DFT results

crystal; functional; remark; lg(k_fwd/s⁻¹) at 200 °C; lg(k_fwd/s⁻¹) at 300 °C; lg(k_fwd/s⁻¹) at 400 °C; log10 of the backward rate constant in site⁻¹ s⁻¹ at 300 °C and unit coverages
the reaction Ta(NH)Cl5* → TaCl5* + NH* on N-terminated ε-TaN(10-11); harmonic transition-state theory on optB88-vdW//rev-vdW-DF2; "the same calculation in rev-vdW-DF2 missed its lab check on barriers; further bonds break past the saddle"; -2.8; 0.1; 2.1; -12.1